DFT results

atomic Al adsorbed on Al/Co-terminated CoAl(110) precovered with 14.3 Al per nm², 0.91 nm² cell
functional: rev-vdW-DF2
net adsorbate charge (Bader partitioning of the electron density): -0.07 e
ΔΦ_ads: -0.17 eV
top harmonic vibrational frequency of the adsorbed species: 259 cm-1

SiH3CH3 adsorbed on Ru/Si-terminated CsCl-type RuSi(110) precovered with 2.1 tmm per nm², 0.97 nm² cell, tmm: trimethylenemethane
functional: rev-vdW-DF2
remark: it may split as it lands
net adsorbate charge (Bader partitioning of the electron density): 0.06 e
ΔΦ_ads: -0.29 eV
top harmonic vibrational frequency of the adsorbed species: 3067 cm-1